DFT results

H8PNF2 (space group F-43m) / TASK / electron effective mass: 0.84 m_e
Sn3Si2 (space group Imm2, no. 44) / GFN1-xTB (tight binding) / volume: 28.5 Å³/atom
Mg2Cu3Sb (space group R-3m) / PBEsol (remark: without LO-TO splitting) / highest zone-center phonon: 276 cm-1
In3Al2P2Bi3 (space group R3m, no. 160), on the lattice of In3Al2P2Sb3 / MACE-MPA-0 (machine-learned potential) (remark: without LO-TO splitting) / highest zone-center phonon: 332 cm-1
Ga3PAsSb (space group Imm2) / r2SCAN+SOC / volume: 23.8 Å³/atom
NaLiSrBr4 (space group Cm, no. 8), at 2 GPa / HSE06 / lattice constant a: 14.63 Å / lattice constant b: 4.421 Å / lattice constant c: 6.587 Å / density: 3.609 g/cm³ / mean distance to the nearest neighbour: 2.658 Å / shortest distance from Na to its first shell of neighbours: 2.725 Å
V6N (space group P-31m, no. 162) / r2SCAN-L / formation energy: -0.30 eV/atom
HfSnO4 (space group Cmmm, no. 65), -2.25% biaxial strain in the (100) plane / PBEsol / energy relative to the unstrained cell: 22.52 meV/atom / mean in-plane stress, positive in tension: -13.38 GPa
HfNbIr4Zn2 (space group P4/mmm) / PBEsol / density of states within about 0.2 eV of the Fermi level: 0.315 states/eV per atom / shear modulus (Hill average): 87.33 GPa / Young's modulus (Hill average): 234.4 GPa / elastic constant C11: 326.3 GPa / elastic constant C12: 180.3 GPa / elastic constant C13: 227.2 GPa
MgSiSb2 (space group Pna21, no. 33) / MACE-MPA-0 (machine-learned potential) / volume: 31.1 Å³/atom
Ge4SSeTe2 (space group R3m, no. 160) / r²SCAN / hole mass (harmonic mean over directions): 0.348 m_e
Ir2P2TeS (space group P21) / r2SCAN0 / volume: 16.6 Å³/atom
NaLi3Be2Te2S2 (space group Cm, no. 8) / HISS (remark: doubtful: the cell and its end members may not have kept one structure) / energy of mixing from NaLi3Be2S4 and NaLi3Be2Te4 in the Cm structure: 20.22 meV/atom
Ti3Zr (space group P-6m2, no. 187) / PBEsol / volume: 18.2 Å³/atom
MgZnCd2Te4 (space group Cm), -3% biaxial strain in the (010) plane / evGW0@PBEsol / calculated band gap: 1.81 eV
BeHg2ZnTe4 (space group R3m, no. 160), +2.4% biaxial strain in the (10-10) plane, other dimensions held / HSE06 / calculated band gap: 0.60 eV